DFT results

| crystal | symmetry | case | theory | result |
|---|---|---|---|---|
| PdNiPtSi2 | Pmc2_1 | -1.2% biaxial strain parallel to (100) | DFT-HSE06 | DOS within ~0.2 eV of EF 0.103 states/eV per atom; strain-induced change in total energy 2.187 meV/atom; mean biaxial stress (tension positive) -2.252 GPa |
| MgIr2Si2 | Pmmn | - | PET-MAD-S 1.6 (machine-learned potential) | volume per atom 15.4 Å3/atom |
| W3CoNi4 | P4/mmm | - | PET-OMat-S (machine-learned potential) | volume per atom 12.8 Å3/atom |
| ordered In0.5Ga0.5S0.5Se0.5 | - | ultrathin sheet, +0.75% in-plane biaxial strain | DFT-r2SCAN | average nearest-neighbor distance 2.430 Å; thickness d from the bottommost to the topmost atom 3.106 Å; smallest first-neighbour distance of gallium 2.351 Å; maximum first-shell Ga–neighbour separation r_max 2.621 Å |
| InBi3STe5 | Cm | - | DFT-HSE06 | computed band-gap energy 1.35 eV |
| MgPb3Se2Te2 | R3m | -2% biaxial strain parallel to (10-10) | DFT-HSE06 | lattice parameter c 42.39 Å; density ρ 7.571 g cm⁻³; average nearest-neighbor distance 2.990 Å; smallest first-neighbour distance of lead 3.019 Å; maximum first-shell Pb–neighbour separation r_max 3.219 Å; perpendicular strain ε⊥ along the (10-10) normal 1.944 % |
| Ge3SeS5 | R3 | - | r²SCAN+D3(BJ) | volume per atom 20.2 Å3/atom |
| Hf5TaSiC3 | P3m1 | - | DFT-PBEsol | DOS within ~0.2 eV of EF 0.487 states/eV per atom |